Computed values

thermal Rh ALD (Rh(acac)(cod) + Al(CH3)3) on Rh(211), doses: 10 Pa for 2 s then 100 Pa for 10 s, with 5 s purges, acac: acetylacetonate, cod: 1,5-cyclooctadiene by a mean-field microkinetic model on RPBE//rev-vdW-DF2 (worse than guessing on published processes) (remark: this model missed its lab check; every site acts as a step edge in the model; the precursor already loosens a ligand as it lands; the model has no sink for the precursor's carbon, so any that stays limits growth; no growth of Rh, with solid RhAl favoured; that may be false, as this functional puts deposition too far uphill) -> net Rh growth per cycle (300 °C) 0.00 atoms/nm²